the gas-phase ligand exchange (hfac)Ir(CO)2 + HCOOH → Ir(HCOO)(CO)2 + hfacH (Hhfac: hexafluoroacetylacetone (enol), hfac: hexafluoroacetylacetonate) was studied in ωB97X-D3(BJ), where its d(Ir-O) for the reacting bond of reactant 1 equals 2.05 Å, its Mayer bond order of the reacting Ir-O bond in the first reactant equals 0.88, its Ir Hirshfeld charge (first reactant) equals 0.10 e, its length of the reacting H–O bond in the second reactant equals 0.97 Å and its Mayer bond order of the reacting H-O bond in the second reactant equals 0.95.